Formula, System, Theory, Rise of the SiF (at 9.08 fs) [Å], Rise of the SiF (at 19.01 fs) [Å], Rise of the SiF (at 30.87 fs) [Å], Rise of the SiF (at 45.36 fs) [Å], Rise of the SiF (at 61.03 fs) [Å], Rise of the SiF (at 80.77 fs) [Å]
F/Si(100) at a coverage of 1.7 nm⁻² (substrate initially bare with p(2×2) buckled dimers), "recoil ejection of SiF from the surface, SiF with 3 Si-Si bonds to the surface given 8.285 eV of translational energy straight out along the normal, its Si starting 1.51 Å under the highest atom, single run in a 1.18 nm² cell at 0 K", r2SCAN molecular dynamics, 0.52, 1.02, 1.51, 2.03, 2.52, 3.05